First-principles data

DFT (r2SCAN) predicts that monoclinic CoZnSi (P21/m) has a room-temperature resistivity of 19.0 uOhm cm.